Calculated properties

We ran r2SCAN with HSE06 band edges on a V_{F} center in monoclinic Ba3 F3 N1 in P2_1/m (Wyckoff position 2e at (0.65, 0.25, 0.61)) (remark: further charges may be stable) and found that its number of unpaired electrons in the +1 charge state is 0.00 and its number of unpaired electrons in the 0 charge state is 1.

When a Mg_{i} center in triclinic Mg4 N4 Zr1 in P-1 is calculated with r2SCAN with HSE06 band edges (remark: further charges may be stable), the number of unpaired electrons in the +2 charge state is 0.00 and the number of unpaired electrons in the +1 charge state is 1.

We ran r2SCAN with HSE06 band edges on a V_{La} center in orthorhombic C1 F1 La1 N2 in Cmcm (remark: further charges may be stable) and found that its number of unpaired electrons in the +1 charge state is 0.00, its number of unpaired electrons in the -1 charge state is 0.00, its number of unpaired electrons in the -2 charge state is 1 and its number of unpaired electrons in the -3 charge state is 0.00.

We ran r2SCAN with HSE06 band edges on a Sc_{i} center in tetragonal O6 Sc2 W1 in P4_2/mnm (remark: further charges may be stable) and found that its number of unpaired electrons in the +3 charge state is 0.00, its number of unpaired electrons in the +2 charge state is 1 and its number of unpaired electrons in the +1 charge state is 0.00.